| Compound | Space group | Case | Method | Remark | Result |
|---|---|---|---|---|---|
| Ba2SrBr6 | Immm | - | r2SCAN+U ΔSCF, scaled to measurement | - | predicted lowest 4f → 5d excitation energy of Eu²⁺ 3.18 eV |
| YCo2B2 | I4/mmm | (001) surface, another cut, no spin | DFT (PBE) | - | vacuum work function 2.1 eV |
| SnS, doped with 10^18.7 cm⁻³ Li, grown at 300 °C with anion share 0.9 | - | - | r2SCAN | an upper limit | decimal logarithm of the compensation charge density in cm⁻³ 12 |
| (010)-oriented Ir4In3GaB2 surface | C2 | - | RPBE | - | DFT-RPBE H2 dissociation barrier starting from the gas-phase molecule 0.50 eV; transition-state energy E_TS for dissociative adsorption of H2 with the RPBE functional 0.50 eV; E_ads(dissociated H2, adjacent fragments, RPBE) -0.25 eV |